Calculated properties

- BaNiC2 (Cmcm, no. 63): r2SCAN+rVV10 magnetic moment per atom 0.0 Bohr magnetons per atom
- RbIrS2 (R-3m, no. 166): PBE magnetic moment per atom 0.0 Bohr magnetons per atom
- FeRuO4 (P2/c, no. 13): r²SCAN magnetic moment per atom 0.3 Bohr magnetons per atom
- aragonite (calcium carbonate): r2SCAN+rVV10 magnetic moment per atom 0.0 Bohr magnetons per atom
- ReMn3 (Pm-3n, no. 223): PBE magnetic moment per atom 0.0 Bohr magnetons per atom
- Mn6Pt7Ga2 (I4mm): r²SCAN magnetic moment per atom 0.0 Bohr magnetons per atom
- W9H11 (R-3m, no. 166): r²SCAN magnetic moment per atom 0.0 Bohr magnetons per atom
- Ta4RuC3 (R-3m, no. 166): r²SCAN magnetic moment per atom 0.0 Bohr magnetons per atom
- GdNi2Ir3 (P6/mmm, no. 191): r²SCAN magnetic moment per atom 1.1 Bohr magnetons per atom
- Sr2Ca2Al5 (P63/mmc, no. 194): r²SCAN magnetic moment per atom 0.0 Bohr magnetons per atom
- Eu4N2HBr (R-3m, no. 166): r²SCAN (remark: the magnetic order is undecided) magnetic moment per atom 3.5 Bohr magnetons per atom
- LaMg2FeH8 (P-3m1): r²SCAN magnetic moment per atom 0.0 Bohr magnetons per atom
- YScSe3 (Cmcm, no. 63): r2SCAN+rVV10 magnetic moment per atom 0.0 Bohr magnetons per atom
- Hf3NiSi3 (C2/m, no. 12): r²SCAN magnetic moment per atom 0.0 Bohr magnetons per atom
- A15 Cr3Ge: PBE magnetic moment per atom 0.0 Bohr magnetons per atom
- cesium tetrachloromercurate (P21/m, no. 11): r2SCAN+rVV10 magnetic moment per atom 0.0 Bohr magnetons per atom
- AcSbSiO6 (P312, no. 149): r²SCAN magnetic moment per atom 0.0 Bohr magnetons per atom
- ordered HfBr1.5Cl1.5 (Amm2, no. 38): r2SCAN+rVV10 magnetic moment per atom 0.0 Bohr magnetons per atom
- Gd2Ni2In (Cmmm, no. 65): r²SCAN magnetic moment per atom 0.0 Bohr magnetons per atom
- Fe2P-type barium chloride: r2SCAN0 magnetic moment per atom 0.0 Bohr magnetons per atom
- Ca2Ni3F12 (R3, no. 146): r2SCAN+U magnetic moment per atom 0.0 Bohr magnetons per atom
- Ca3Rh2Be2Si4 (Immm, no. 71): r²SCAN magnetic moment per atom 0.0 Bohr magnetons per atom
- CaSiAs2 (I-42d, no. 122): r2SCAN+rVV10 magnetic moment per atom 0.0 Bohr magnetons per atom
- La2SiO4Se (P2/c, no. 13): PBE magnetic moment per atom 0.0 Bohr magnetons per atom
- CaMn6SiO12 (I41/acd): r2SCAN+U (remark: the magnetic order is undecided) magnetic moment per atom 1.2 Bohr magnetons per atom
- La2Mg3Al (R-3m, no. 166): r²SCAN magnetic moment per atom 0.0 Bohr magnetons per atom
- Co6PtGe (Pmm2, no. 25): PBE magnetic moment per atom 1.2 Bohr magnetons per atom
- MnFeSe2 (Cm, no. 8): r2SCAN+rVV10 magnetic moment per atom 0.0 Bohr magnetons per atom
- K2CuCl4 (I4/mmm, no. 139): r²SCAN magnetic moment per atom 0.0 Bohr magnetons per atom
- Li5Cu3S4 (Pm): r2SCANh magnetic moment per atom 0.0 Bohr magnetons per atom
- LaMo4P12 (Im-3, no. 204): PBE magnetic moment per atom 0.0 Bohr magnetons per atom
- (As4S4)(SBr2) (P1, no. 1): r2SCAN+D4 magnetic moment per atom 0.0 Bohr magnetons per atom